Calculated properties

* MnAuAg [I4mm], (110) facet, film 4.7 angstroms in thickness: r2SCAN+rVV10 specific surface energy 1.28 J m⁻²
* La2RhSn4 [Amm2], (110) facet, film 8.1 angstroms in thickness: LDA (remark: doubtful: it includes the strain energy of another functional's geometry) specific surface energy 1.12 J m⁻²
* ordered K1.5Na1.5Bi [P3m1], (11-20) facet, film 8.4 angstroms in thickness: HSE06 specific surface energy 0.29 J m⁻²
* YRh2Ga2 [P4/nmm], (100) facet, film 6.3 angstroms in thickness: LDA (remark: doubtful: it includes the strain energy of another functional's geometry) specific surface energy 1.77 J m⁻²
* Ti2Pd2Ag [P4/mbm], (100) facet, film 11.1 angstroms in thickness: HISS (remark: doubtful: it includes the strain energy of another functional's geometry) specific surface energy 1.97 J m⁻²
* Cu2SiSSe2 [Cmc21], (100) surface, 5.7 Å film: MACE-MPA-0 (machine-learned potential) specific surface energy 0.15 J m⁻²
* SnTe3 [P4/nmm], (100) facet, film 11.0 angstroms in thickness: HSE06 (remark: doubtful: it includes the strain energy of another functional's geometry) specific surface energy 0.21 J m⁻²
* LaPdSb2 [P4/nmm], (100) surface, 6.7 Å film: HSEsol (remark: doubtful: it includes the strain energy of another functional's geometry) specific surface energy 1.03 J m⁻²